- MoCl4 adsorbed on Mo(321) with an Si precoverage of 5.4 nm⁻², simulation cell of 1.11 nm² in the surface plane: RPBE//rev-vdW-DF2 (remark: the same calculation in rev-vdW-DF2 missed its lab check on clean surfaces; it may split as it lands; an adsorbed state may be short-lived) change in E_ads with respect to the pristine surface (positive = less strongly bound) 1.98 eV
- vacuum-separated ZrO2 (011) slab containing 8 cation planes and constructed from the non-centrosymmetric orthorhombic structure (space group Pca2_1), polar axis ∥ c, adsorbate-free: r²SCAN+rVV10 (remark: not checked against measurements; it may have no barrier to the lower form; only metastable) d_7,8 (cation layers numbered from the P+ surface) 1.467 angstrom
- W(110) with O occupying threefold hollows at half-monolayer coverage, (2×1), band of the W-O stretch of O bonded to Hf and three W (mixed with the Hf-O stretch of O bonded to Hf and three W; Hf-O stretch of O bonded to Hf and two W; the highest in wavenumber of 3 such; one mode per cell) at the reacting site after the step HfCl4 → HfCl3* + Cl*, lateral cell size 1.1 nm²: r²SCAN+rVV10 (remark: the product may have lower forms) mean length of the bonds involved in the stretch 2.121 angstrom, Cartesian IFC between the bonded atoms in the bond direction 5.6 eV/Å², contrib. of named motion to band 40 %
- amorphous In-Ga-Zn oxide (In:Ga:Zn = 1:4:1), O atom (neighbours Ga at 1.87 Å (which has 5 O), Ga at 1.90 Å (4 O), Ga at 1.90 Å (3 O); 2.95 Å from the defect) at an O vacancy with one H 2.3 Å away (charge 0; as H on metal; the missing O was bonded to 1 In and 2 Ga; the metals nearest to the vacant site are Ga at 1.7 Å, Ga at 2.0 Å, In at 2.2 Å, Zn at 3.1 Å and Ga at 3.2 Å): r2SCAN meta-GGA (remark: a learned potential made the glass; this form is never the stable one in HSE06) s-projected atomic spin population (PAW sphere) 0.007 electrons, on-site p spin magnetisation within the PAW radius 0.042 electrons
- o-HfO2 in #29, In dopant on a Hf site, spin-polarized, total moment 2 μB at charge state +1 and 1 μB at charge state 0: HISS (remark: the same atoms are lower as another defect; such values missed their lab check) vertical emission energy for radiative capture of an electron by the defect in charge state +1 4.51 eV, vertical hole photoionization energy of the defect in charge state +1 2.46 eV
- wurtzite AlN in P63mc, Be on Al's site next to Ge on Al's site, charge +1, C1 symmetry, local vibrational mode: the only one, in a phonon gap: RPBE at r²SCAN's lattice (remark: its lab check passed, but had no case like this) harmonic vibrational wavenumber 597 cm-1
- Ga7AlAs8 in F-43m, vanadium (V, which isn't a vacancy) on Al's site, an ordered alloy: DD-RSH-CAM (remark: this method missed its lab check) highest stable charge state 0.00 e, lowest stable charge state -1 e
- isolated W adatom at the A-type step (square microfacet) of Ir(111): DFT (PBEsol) (remark: the same calculation in r2SCAN+rVV10 missed its lab check on barriers) hopping activation energy on the upper side of the step, on the terrace 0.669 eV, ledge diffusion barrier, hopping at the foot of the step 1.315 eV, step-descent barrier by hopping, from the upper step edge 1.272 eV, step-edge (Ehrlich–Schwoebel) barrier for interlayer hopping, descent saddle minus terrace saddle 0.425 eV, descent saddle-point energy for the exchange mechanism, relative to the upper-edge adsorption site 0.642 eV, step-edge (Ehrlich–Schwoebel) barrier for interlayer exchange, descent saddle minus terrace saddle -0.205 eV
- clean (0001) surface of ruthenium, band of the C-H stretch of CH3 bonded to Ru and Si (the lower in wavenumber of 2 such; 2 modes per cell) at the reacting site before the step SiMe3* → SiMe2* + Me* (earlier: SiMe3(NMe2) dissociates at its bond to NMe2), lateral cell size 1.0 nm²: r²SCAN+rVV10 (remark: such values missed their lab check in r2SCAN+rVV10) intensity-weighted centroid of the harmonic frequencies 2607 cm-1, ν_anh (Morse estimate) 2453 cm-1, harmonic wavenumber after deuteration (H → D) 1905 cm-1
- amorphous indium gallium zinc oxide with an atomic ratio of In:Ga:Zn = 3:2:1, In atom (bonded to 6 O; to 5 O without the defect; 2.72 Å from the defect) at an O vacancy holding two H (charge +2; as one H on metal and a hydroxyl; the missing O was bonded to 2 In and 1 Ga; nearest metals In at 2.0 Å, In at 2.1 Å, Ga at 2.8 Å, Ga at 3.0 Å and Ga at 3.4 Å): r2SCAN meta-GGA (remark: such values missed their lab check, which had only other elements; a learned potential made the glass; the sign means little, as η is near 1) ¹¹⁵In quadrupolar coupling constant C_Q 309 MHz, quadrupolar asymmetry parameter η_Q 0.95
- gas-phase ion-pair formation e⁻ + Cu(NMe2)2 → Cu(NMe2)⁻ + NMe2⁺ (rearranged) + e⁻: r²SCAN-D4//ωB97X-D3(BJ) (remark: not checked against measurements) 0 K thermochemical limit for the reaction 8.02 eV
- attack by H2O2, with retention of its O–O bond, that ruptures the Ge–O bond of a Ge(OGeH3)(OH)2-OGeH3 cluster representing GeO2 in aqueous medium, 3 additional explicit water molecules, 1 M etchant, associative mechanism: ωB97M-V/C-PCM//B3LYP-D4 (remark: this method missed its lab check) Δ‡G at 25 °C (greatest increase from the reactants or any preceding local minimum) 57.5 kJ mol⁻¹, log10(k_Eyring/s⁻¹) per bond at 25 °C with 1 mol/L etchant 2.7
- hydrogen-passivated Si(110) surface with one H per outermost Si atom, O atom (bonded to Ru, and to Si of the surface; one of 2 alike) of intact adsorbed RuO4, adsorbate coverage of 0.80 per nm²: PBEsol ΔSCF on r²SCAN+rVV10 geometries (remark: its lab check passed, but had no case like this; at best metastable, as a reacted form is lower; a bond of the surface opens; less sure, as electrons probably drifted into a level that the hole pulls down) BE(O 1s) relative to E_vac of the surface prior to adsorption (single-line experimental calibration) 535.90 eV
- 3C-SiC in #216, N interstitial, 3C, q = 0, C_2v: RPBE at r²SCAN's lattice N-C bond distance at the defect site 1.391 angstrom
- amorphous indium gallium zinc oxide with an atomic ratio of In:Ga:Zn = 2:3:1, O atom (bonded to 1 In, 1 Ga and 1 Zn; 2.67 Å from the defect) at an O vacancy holding one H (charge +1; as H on metal; the missing O was bonded to 1 In, 2 Ga and 1 Zn; nearest metals Ga at 1.8 Å, Zn at 2.2 Å, In at 2.4 Å, Ga at 3.1 Å and Zn at 3.5 Å): r2SCAN meta-GGA (remark: not checked against measurements; a learned potential made the glass; includes a lasting rearrangement of the glass; without the cell's charged background, about 0.2 eV higher per unit of positive charge; with the core hole its sign may differ) initial-state O 1s core-level binding energy shift relative to the O average in the defect-free film 0.01 eV, initial-state contribution to the O 1s binding energy shift, referenced to the same atom with no defect present 0.06 eV
- interstitial O in amorphous In-Zn-O with an In/Zn atomic ratio of 1/3, site-averaged value: DD-PBE0 (remark: a learned potential made the glass; not checked against measurements; it may sooner change its charge at some sites; a lower hop is often missed) lowest single-hop barrier (charge -2, the spare oxide ion moves on) 0.69 eV
- alpha-Al2O3, Mo dopant on an Al site, charge +1, spin 1, about C1 symmetry, nucleus: Al with 6 O at 1.85 to 1.97 Å, 3.27 Å from the atom with the most spin: DD-PBE0 on HSE06 geometries ²⁷Al quadrupolar coupling constant 1.59 MHz, net spin within the atom's Voronoi cell 0.004 electrons
- aniline adsorbed on GaN(10-10), with one F on each top Ga and one H on each top N, adsorbed without dissociation, 1.01/nm²: r²SCAN+rVV10 adsorbate net charge from Bader analysis 0.09 e, VL shift upon adsorption -0.59 eV
- perovskite SrTiO3 with 6 Sr replaced by Ca and 6 Ti by Zr in a supercell of 8 formula units, one SQS supercell relaxed to zero stress, P1 symmetry, pseudocubic a ≤ b ≤ c: DFT (PBEsol) (remark: not checked against measurements; the perovskite cell's tilts and polarity may come from its cation order; the cell is polar, so this may be a frozen ferroelectric's response; omits the quantum motion that keeps real SrTiO3 non-polar; includes local shifts around the defects) formal-charge ionic polarization 8.5 μC/cm2
- V_O in a-Ga-Zn-O (Ga:Zn = 1:1), sample #4, 162 atoms: r2SCAN meta-GGA (remark: a learned potential made the glass; not checked against measurements; the RPA puts such levels lower in energy; corrected for the glass's own relaxation) E_c − E(+2/0), lowest-energy site for each charge state -0.08 eV
- amorphous oxide of Ga and Zn in the atomic ratio 2:1, Ga atom (neighbours O at 1.89, 1.89, 1.99, 2.04 and 2.06 Å; nearest metal Ga at 2.82 Å; 2.1 Å from the defect) at an O vacancy with one H 3.0 Å away (charge 0; as H on metal; the missing O was bonded to 2 Ga and 2 Zn; the metals nearest to the vacant site are Ga at 1.9 Å, Zn at 2.1 Å, Ga at 2.1 Å, Zn at 3.2 Å and Ga at 3.2 Å): LAK on r²SCAN geometries (remark: not checked against measurements; a learned potential made the glass; the isotropic part lacks core polarization; this form is never the stable one in HSE06) ⁶⁹Ga isotropic hyperfine coupling constant 51.1 MHz, principal value of A(⁶⁹Ga) with the smallest magnitude 46.6 MHz, intermediate-magnitude ⁶⁹Ga A-tensor principal component 47.2 MHz, largest-magnitude principal value of the ⁶⁹Ga hyperfine tensor 59.6 MHz
- SiH2CH3 adsorbed on Ni-terminated δ-Ni2Si(100) (axes b < a < c) precovered with 5.7 CO per nm², 1.05 nm² cell: r²SCAN+rVV10//rev-vdW-DF2 (remark: the same calculation in rev-vdW-DF2 missed its lab check on clean surfaces; the layer rearranges into a higher form than its reference, and a lower one may exist) formation energy w.r.t. CH4(g) + SiH4(g) + H2(g) -1.12 eV, change in E_ads with respect to the pristine surface (positive = less strongly bound) 0.93 eV
- interstitial Cl in amorphous In-Ga-O with an In/Ga atomic ratio of 1/5, site where it sits as a chloride ion in charge state -1, Cl bonded to In at 2.58 Å and Ga at 2.65 Å, E_F at the CBM, relative to ½Cl2: HSE06 (relaxed in HSE06) (remark: a learned potential made the glass; not checked against measurements; one site in one model) defect formation energy E^f[X^q] for q = -1 -0.57 eV
- a single Mo adatom at an A step (with a square microfacet) of Au(111): transition-state theory on RPBE with r²SCAN+rVV10's prefactor (remark: the same calculation in r2SCAN+rVV10 missed its lab check on barriers; the adatom is metastable, as it's lower once it enters or rearranges the surface) Γ_hop per path for step descent at 25 °C 130000 s⁻¹, Γ_hop per path for step descent at 100 °C 3.5e+06 s⁻¹, Γ_hop per path for step descent at 250 °C 1.5e+08 s⁻¹, Γ_hop per path for step descent at 400 °C 1.2e+09 s⁻¹
- bare GaAs(110), reaction TiCl4 → TiCl3* + Cl* (dissociative adsorption), 1.35 nm² cell: rev-vdW-DF2//r²SCAN+rVV10 (remark: not checked against measurements) pre-reaction adsorption energy, negative when bound -0.73 eV, reaction energy from separated reactants to product -0.81 eV
- InGaZnO4 in a low-density amorphous state at 4.75 g/cm³, O atom (neighbours Ga at 1.85 Å (which has 5 O), Ga at 1.90 Å (5 O), Ga at 1.91 Å (5 O)), defect-free quenched configuration #5, spectral broadening 1 eV, measured ZnO peak used as the energy calibration standard: r²SCAN with half a core hole (remark: not checked against measurements; a learned potential made the glass) O K-edge σ_abs at peak 1 of 3 1.10 Mb, O K-edge XAS peak cross-section (peak 2 of 3) 0.80 Mb, O K-edge XANES peak cross-section (peak 3 of 3) 0.58 Mb
- reaction AlI* → Al* + I* on Al/Co-terminated CoAl(110) precovered with 5.5 P per nm², simulation cell of 0.91 nm² in the surface plane: RPBE//rev-vdW-DF2 (remark: the program warned about an electronic state) activation energy from the adsorbed reactant 1.36 eV
- rutile TiO2 in P42/mnm, Ir on Ti's site, charge 0, spin 1/2, about C2h symmetry, nucleus: Ir with 6 O at 1.96 to 2.02 Å, part of the defect and with the most spin: PBEsol on HSE06 geometries net spin within the atom's Voronoi cell 0.527 electrons
- bromellite (BeO), Be vacancy, spin-polarized, total moment 1 μB at charge state -1 and 0 μB at charge state -2: r2SCAN meta-GGA (remark: this method missed its lab check) transition level ε(−1/−2) measured from the VBM 1.85 eV, transition level ε(−1/−2) measured down from the CBM 6.71 eV
- SiHI2 adsorbed on Si-terminated PtSi(011) (axes b < a < c) precovered with 5.1 F per nm², 1.58 nm² cell: rev-vdW-DF2 (remark: this method missed its lab check on clean surfaces) formation energy w.r.t. HI(g) + SiH4(g) + H2(g) -1.92 eV, change in E_ads with respect to the pristine surface (positive = less strongly bound) 0.73 eV
- short-circuited RuO2(100)/Hf0.5Zr0.5O2(001)/RuO2(100) capacitor with a polar Pca2_1 film and O-terminated electrodes, 8 cation planes thick, ordered alloy, rutile RuO2 strained to fit the film, abrupt single-domain model, polarization counted from cubic fluorite, with 1/2 O added and 1/2 H added for each outermost cation at its top interface: RPBE on r²SCAN+rVV10 geometries (remark: not checked against measurements; sensitive to spin) difference in average electron barrier height of the two interfaces (polarization up minus down) 0.71 eV
- β-Si3N4, Mg dopant on a Si site complexed with a Ge dopant on a Si site, charge -1, spin 1/2, about Cs symmetry, nucleus: Si with 4 N at 1.73 to 1.74 Å, 3.31 Å from the atom with the most spin, mean of 2 alike: PBEsol on HSE06 geometries (remark: the isotropic part lacks core polarization) isotropic part of the ²⁹Si hyperfine tensor 3.58 MHz, anisotropic ²⁹Si hyperfine constant b (A∥ = a + 2b) -0.48 MHz